When a 2D sheet of SnSb$_{2}$Te$_{4}$ (+6% uniaxial strain in its plane, at right angles to a shortest lattice vector, other dimensions held) is calculated with PET-MAD-S 1.6 (machine-learned potential), the energy relative to the unstrained structure is 14.53 meV per atom and the uniaxial stress (tension positive) is 3.204 N/m. We ran DFT-PBEsol on arsenopyrite iron arsenic sulfide (+6.75% shear strain between [100] and [010]) and found that its energy relative to the unstrained structure is 27.81 meV per atom and its shearing stress (τ) is 9.421 GPa. We ran PET-MAD-S 1.6 (machine-learned potential) on Hf4CN3 (space group Cmmm) (+1.5% uniaxial strain along [100]) and found that its energy relative to the unstrained structure is 2.591 meV per atom and its uniaxial stress σ (positive in tension) is 4.756 GPa. When Ge3Si5 (space group Pm) (-1.6% uniaxial strain along [100]) is calculated with DFT-PBE, the energy relative to the unstrained structure is 2.530 meV per atom and the uniaxial stress σ (positive in tension) is -2.358 GPa. We ran revPBE on alpha-alane (aluminum hydride) (-2.25% biaxial strain in the (10-10) plane, other dimensions held) and found that its energy relative to the unstrained structure is 4.548 meV per atom and its average in-plane stress (tensile positive) is -2.452 GPa. When HfZr3O8 (space group Pmm2) (+1.6% biaxial strain in the (100) plane) is calculated with PET-MAD-S 1.6+D3(BJ) (machine-learned potential), the energy relative to the unstrained structure is 5.281 meV per atom and the average in-plane stress (tensile positive) is 4.544 GPa. We ran MACE-MPA-0 (machine-learned potential) on ordered Sn$_{0.2}$Si$_{0.8}$ (space group Cm, #8) (+1% biaxial strain in the (010) plane) and found that its energy relative to the unstrained structure is 2.057 meV per atom and its average in-plane stress (tensile positive) is 1.424 GPa. We ran PET-MAD-S 1.6 (machine-learned potential) on BC$_{2}$N (space group P222$_{1}$, #17) (-2.4% biaxial strain in the (010) plane) and found that its energy relative to the unstrained structure is 20.14 meV per atom and its average in-plane stress (tensile positive) is -24.03 GPa. We ran MACE-MPA-0 (machine-learned potential) on InAlSb2 (space group Cm) (+2% uniaxial strain along [010]) and found that its energy relative to the unstrained structure is 1.205 meV per atom and its uniaxial stress σ (positive in tension) is 0.733 GPa. We ran DFT (LDA) on RuPt (space group P4/mmm) (-1.6% biaxial strain in the (001) plane) (remark: doubtful) and found that its energy relative to the unstrained structure is 11.00 meV per atom. We ran PET-OMat-S (machine-learned potential) on cubic aluminum arsenide (-3% biaxial strain in the (001) plane, other dimensions held) and found that its energy relative to the unstrained structure is 21.70 meV per atom and its average in-plane stress (tensile positive) is -5.199 GPa. We ran DFT-PBE on ordered Si$_{0.5}$Ge$_{0.5}$ (space group Pmna, #53) (+3% shear strain between [100] and [010]) and found that its energy relative to the unstrained structure is 2.578 meV per atom and its shearing stress (τ) is 1.242 GPa.